PBEsol gives an Y₆Rh₅Ga(001) slab [#71] (21.7 Å film) a surface energy γ of 1.3 J m⁻².

HSE06 gives a PbSnO₃(112̄0) slab [#167] (5.8 Å film) a surface energy γ of 0.3 J m⁻².

r2SCAN gives a HfCo₄Ge₆(001) slab [#121] (12.8 Å film) a surface energy γ of 1.3 J m⁻².

r²SCAN+SOC predicts that a Pt₄Cu₃(100) slab [#139] (6.8 Å film) (remark: doubtful: it includes the strain energy of another functional's geometry) has a surface energy γ of 1.9 J m⁻².

HSE06 gives the (11-20) surface of Ni2Ga2Al [P-3m1] (6.0 Å film) (remark: doubtful: it includes the strain energy of another functional's geometry) a surface energy γ of 1.6 J m⁻².

PBEsol gives a BaTiF₆(112̄0) slab [#166] (11.1 Å film) a surface energy γ of 0.2 J m⁻².

r²SCAN+SOC predicts that a Rb₂NaIrCl₆(112̄0) slab [#164] (7.0 Å film) has a surface energy γ of 0.2 J m⁻².

LAK gives a NaIrS₂(112̄0) slab [#164] (9.1 Å film) (remark: doubtful: it includes the strain energy of another functional's geometry) a surface energy γ of 1.1 J m⁻².

SevenNet-0 (machine-learned potential) predicts that a Pb₃SSe₂(010) slab [#11] (8.5 Å film) has a surface energy γ of 0.2 J m⁻².

PET-OMat-S (machine-learned potential) gives the (101) surface of Y3ScAg2 [P4/mmm] (17.0 Å film) a surface energy γ of 1.0 J m⁻².

MACE-MPA-0 (machine-learned potential) gives a Ni₂AgCuIn₈(110) slab [#89] (9.3 Å film) a surface energy γ of 0.5 J m⁻².

HSE06 gives the (100) surface of YCuOSe [P4/nmm] (7.7 Å film) a surface energy γ of 0.9 J m⁻².

BEEF-vdW predicts that a ZnBi₂O₄(010) slab [#12] (8.5 Å film) (remark: doubtful: it includes the strain energy of another functional's geometry) has a surface energy γ of 0.6 J m⁻².

r²SCAN+SOC gives a ScZr₂Au₆(100) slab [#12] (6.5 Å film) (remark: doubtful: it includes the strain energy of another functional's geometry) a surface energy γ of 1.9 J m⁻².

r²SCAN+SOC predicts that the (001) surface of Ta5Nb2 [I4/mmm] (11.5 Å film) (remark: doubtful: it includes the strain energy of another functional's geometry) has a surface energy γ of 2.4 J m⁻².

PET-OMat-S (machine-learned potential) gives the (11-20) surface of Pt3Cu [R-3m] (5.4 Å film) a surface energy γ of 2.0 J m⁻².

PBEsol gives an Au₃Ag(112̄0) slab [#187] (8.6 Å film) a surface energy γ of 1.2 J m⁻².

PBEsol gives an Y₃Pt₂AgIn₃(101̄0) slab [#189] (13.3 Å film) a surface energy γ of 1.5 J m⁻².

LDA gives an In₃P₂Sb(110) slab [#36] (8.4 Å film) (remark: doubtful: it includes the strain energy of another functional's geometry) a surface energy γ of 0.6 J m⁻².

PBEsol gives an In₄GaP₄As(010) slab [#44] (4.1 Å film) a surface energy γ of 0.6 J m⁻².

PBEsol gives a Mg₂YAs₂(101̄1) slab [#164] (13.1 Å film) a surface energy γ of 0.7 J m⁻².

HSE12 gives a Co₄AgSe₈(001) slab [#216] (5.0 Å film) (remark: doubtful: it includes the strain energy of another functional's geometry) a surface energy γ of 0.8 J m⁻².

PBEsol+U predicts that a Zn₃Se₂Te(100) slab [#119] (8.2 Å film) (remark: doubtful: it includes the strain energy of another functional's geometry) has a surface energy γ of 0.4 J m⁻².

r2SCAN predicts that the (100) surface of Nb3N [Pnma] (8.2 Å film) has a surface energy γ of 2.4 J m⁻².

PBEsol predicts that a Zr₄NiCu(101) slab [#124] (6.0 Å film) has a surface energy γ of 1.9 J m⁻².

HISS predicts that a SrZrPd₂(110) slab [#123] (4.8 Å film) (remark: doubtful: it includes the strain energy of another functional's geometry) has a surface energy γ of 0.8 J m⁻².

PET-OMAD-S (machine-learned potential) gives an InGaPSb(100) slab [#25] (6.3 Å film) a surface energy γ of 0.5 J m⁻².

MACE-MPA-0 (machine-learned potential) gives a PtNiSb₄(110) slab [#10] (9.5 Å film) a surface energy γ of 0.6 J m⁻².

HSE06 predicts that a SrLaSi₃(001) slab [#63] (14.1 Å film) (remark: doubtful: it includes the strain energy of another functional's geometry) has a surface energy γ of 0.6 J m⁻².

PBEsol gives a CaZn₃Ga(100) slab [#107] (4.2 Å film) a surface energy γ of 1.0 J m⁻².

PBEsol predicts that the (110) surface of Mn4FePtNi4 [P4mm] (6.1 Å film) has a surface energy γ of 2.1 J m⁻².

LDA gives a HfTaMn₂(110) slab [#123] (4.3 Å film) (remark: doubtful: it includes the strain energy of another functional's geometry) a surface energy γ of 3.0 J m⁻².